Simulation summary

compound, symmetry, system, method, remark, result
"the aqueous cleavage of the Ge-Ge bond of Ge(OH)2-Ge on an edge of a ten-atom cage cut from germanium and capped with H, as on a (100) face (a cluster model of germanium) by F⁻", -, "3 further explicit waters, etchant at 1 mol/L, associative path", LC-ωPBE-D3(BJ)/SMD//B3LYP-D4, this method missed its lab check, Gibbs free energy change from the separated reactants to the product complex at 25 °C 68.0 kJ/mol
"single Zr atom on free-standing monolayer 1H-MoSe2 with a V_MoSe3 vacancy complex (one Mo and three neighbouring Se, cut from the upper face)", -, "adsorbed from above, 77-atom sheet supercell", HSE06+rVV10 on r2SCAN+rVV10 geometries, -, energy of the highest occupied state referenced to the atom-side vacuum level -5.69 eV; E_LUMO − E_vac (atom side) -4.74 eV
atomic Si on the ferromagnetic Ni(111) surface, -, "2.1 Si atoms/nm², most stable site", BEEF-vdW on rescaled rev-vdW-DF2 geometries, the same calculation in rev-vdW-DF2 missed its lab check on pure metals, "ΔE_ads(Si) with respect to solid Si, exothermic negative -0.42 eV"
the aqueous cleavage of the Si-N bond of Si(NHSiH3)(OH)2-NHSiH3 (a cluster model of silicon nitride) by H3PO4 with H3O⁺, -, "3 further explicit waters, etchant at 1 mol/L, its parts already together, associative path", PBE0-D3(BJ)/SMD//B3LYP-D4, this method missed its lab check, "Gibbs energy change ΔG for forming the prereaction complex from the separated reactants at 25 °C 20.0 kJ/mol; ΔG of TS1 for Si-O bond formation at 25 °C with respect to the separate reactants 30.8 kJ/mol; ΔG for forming the first intermediate, an adduct, from the separate reactants at 25 °C -3.1 kJ/mol; ΔG(IM2) relative to isolated reactants (adduct, T = 25 °C) 2.8 kJ/mol; ΔG(isolated reactants → transition state 2) for cleavage of the Si–N bond at 25 °C 10.7 kJ/mol; Gibbs free energy change from the separated reactants to the product complex at 25 °C -49.3 kJ/mol"
cubic BN, -, "B_N, charge +3, spin 1/2, about C1 symmetry, nucleus: B with 2 N at 1.58 to 1.70 Å and 3 B at 1.67 to 1.87 Å, part of the defect and with the most spin", r2SCAN on HSE06 geometries, this charge is never the stable one; in a test radical the isotropic part was over 25% off the all-electron value, ¹¹B Fermi contact term A_iso 53.0 MHz; b(¹¹B) (A∥ = a + 2b) 34.1 MHz
adsorbate-free β-Ga2O3(010), -, "surface Ga atom (bonded to 4 O; 0.7 Å below the adsorbate-free surface's top heavy atom) beside reacted AsH3 (split into AsH2 (on Ga) and H (on O)), at a coverage of 0.73/nm²", PBEsol ΔSCF on r2SCAN+rVV10 geometries, "its lab check passed, but had no case like this; the surface is metastable, as it has a lower form; its calibration, in a metal, may not carry over; other products may be lower", "Ga 2p3/2 binding energy (referenced to the vacuum level of the adsorbate-free surface, calibrated to one measured line) 1123.80 eV"
alpha-Al2O3, -, "Tc_Al, spin-3/2 center with charge +1 and roughly C3 symmetry", r2SCAN on HSE06 geometries, -, total net spin on aluminum atoms 0.05 electrons; total net spin on oxygen atoms 0.62 electrons; total net spin on technetium atoms 2.33 electrons
the reaction AlH2I* → AlH2* + I* on Al-terminated D023-ZrAl3(110), -, -, harmonic transition-state theory on rev-vdW-DF2, this method missed its lab check on barriers, "log10(k1/s⁻¹), forward step, T = 200 °C 11.4; log10(k1/s⁻¹), forward step, T = 300 °C 11.7; log10(k1/s⁻¹), forward step, T = 400 °C 11.8; common logarithm of the rate constant of the back reaction in s⁻¹ per site, at 300 °C and unit coverages 11.2; common logarithm of the reaction probability per molecule striking the surface from the gas at 300 °C 0.0"
ZrSi2, #63, "interstitial chlorine diffusion, parallel to [100], the direction of highest diffusivity, at equilibrium Cl replaces one Si and pushes it off its site", r2SCAN+rVV10 + harmonic transition-state theory on rescaled r2SCAN geometries and vibrations, "not checked against measurements; one saddle of the network is mostly a move of host atoms, with an assumed prefactor; most of the impurity would be trapped at vacancies, so a measured diffusivity would be lower; reaching this path from the most stable site may cost more", "log10 diffusivity (m²/s, T = 100 °C) -22.9; log10 diffusivity (m²/s, T = 400 °C) -15.8; log10 diffusivity (m²/s, T = 800 °C) -12.6; effective activation energy of diffusivity, −kB d(ln D)/d(1/T), at 400 °C 1.17 eV; log10 of the diffusion pre-exponential factor D0 (m²/s) at 400 °C -7.1"
Pd2Al3, #164, "v_Al-O_i complex, Al vacancy at Wyckoff 1a", PBEsol + defect scattering theory, "not checked against measurements; only metastable, as the same atoms are lower as a pair", orientationally averaged specific residual resistivity (dilute limit) 31.6 μΩ cm per at.%
freestanding GeO2 thin film with (001) surfaces and 6 cation layers derived from the orthorhombic α-PbO2-type structure (Pbcn), -, "indexed using lattice parameters 4.3, 5.3 and 4.8 Å, 2×1 simulation cell, 5 H2O per 46 Å² added to each of the two surfaces", r2SCAN on r2SCAN+rVV10 geometries, not checked against measurements, ΔE vs. bulk rutile (P42/mnm) + free H2O at 0 K -56.9 meV per cation; bulk transformation energy from rutile (P42/mnm) to the polymorph from which the slab was cut 108.8 meV per cation
monoclinic HfO2, #14, "v_O-Sr_Hf complex, 3-coordinate O site, mean O–Hf bond length 2.08 Å, spin-only moments 1 μB (charge +1) and 0 μB (charge 0)", HISS, one charge is never the lowest (negative U); from an extrapolated curve; such values missed their lab check, "relaxation energy in charge state +1, from the equilibrium geometry of charge state 0 1.38 eV; Huang–Rhys factor in charge state +1, starting from the geometry of charge state 0 42"